First-principles data

| compound | case | functional | remark | density of electronic states g(E) within roughly 0.2 eV on either side of the Fermi level [states/eV per atom] |
|---|---|---|---|---|
| In1 Pd2 Ti2 | (100)-oriented slab, thickness t ≈ 11 Å (ordered-cell indices) | PBEsol | doubtful: the cells may be in different spin or electronic states, so their differences needn't come from the stated change | 1.241 |